- bare Mo(110) surface, surface Mo atom (bonded to 10 Mo, and to N of the adsorbate; 0.2 Å above the adsorbate-free surface's top heavy atom; one of 3 alike) beside intact adsorbed HfCp(NMe2)3, coverage 0.89 per nm²: r2SCAN ΔSCF on r2SCAN+rVV10 geometries (remark: its lab check passed, but had no case like this) Mo 3d5/2 core-level binding energy (CLBE, Fermi-level reference, aligned to one measured peak) 227.86 eV, Mo 3d5/2 relative binding energy (substrate line set to zero) -0.04 eV, Mo 3d5/2 BE shift from the substrate line (initial-state part only) 0.07 eV, final-state term of ΔE_B(Mo 3d5/2) relative to the substrate peak -0.11 eV
- bare W(110), Mo atom (in Cl2Mo; bonded to 2 Cl, and to 4 W of the surface) of reacted MoOCl4 (split into Cl2Mo (on W), O (on W) and 2 × Cl (on W)), coverage 0.88 per nm²: RPBE ΔSCF on r2SCAN+rVV10 geometries (remark: its lab check passed, but had no case like this; its calibration, in a metal, may not carry over; other products may be lower; less sure for a transition metal in a compound) Mo 3d5/2 core-level binding energy (CLBE, Fermi-level reference, aligned to one measured peak) 227.44 eV
- α-cristobalite SiO2(101) slab with single (Q3) silanols at a coverage of 4.9 nm⁻², Mo atom (in C3H7Cl3MoO; bonded to O and 3 Cl, and to 2 O of the surface) of the adsorbed product of the step O-MoCl4* + iPrOH → O-MoCl3(OiPr)* + HCl (earlier: MoCl5 binds at O-H and loses Cl as HCl), coverage 0.61 per nm²: r2SCAN ΔSCF on r2SCAN+rVV10 geometries (remark: its lab check passed, but had no case like this; its calibration, in a metal, may not carry over; the product may have lower forms; about the mean of a spin-split line; functionals disagree widely; less sure for a transition metal in a compound) BE(Mo 3d5/2) relative to E_vac of the surface prior to adsorption (single-line experimental calibration) 238.07 eV
- amorphous HfO2 with a surface OH density of 6.7 nm⁻², Mo atom (in ClMoO2; bonded to 2 O and Cl, and to 2 O of the surface) of the adsorbed product of the step O-H* + MoO2Cl2 → O-MoO2Cl* + HCl, coverage 0.84 per nm²: PBEsol ΔSCF on r2SCAN+rVV10 geometries (remark: its lab check passed, but had no case like this; one small patch, and a learned potential made the glass; its calibration, in a metal, may not carry over; the product may have lower forms; less sure, as electrons probably drifted into a level that the hole pulls down; functionals disagree widely; less sure for a transition metal in a compound) BE(Mo 3d5/2) relative to E_vac of the surface prior to adsorption (single-line experimental calibration) 236.44 eV
- bare cubic TaN(100), distorted, Mo atom (bonded to 6 C) of intact adsorbed Mo(CO)6, coverage 0.65 per nm²: RPBE ΔSCF on r2SCAN+rVV10 geometries (remark: its lab check passed, but had no case like this; the thin slab distorts; the surface is metastable, as it has a lower form; the slab is probably too thin, so it may be 0.4 eV off; its calibration, in a metal, may not carry over; less sure for a transition metal in a compound) Mo 3d5/2 core-level binding energy (CLBE, Fermi-level reference, aligned to one measured peak) 228.12 eV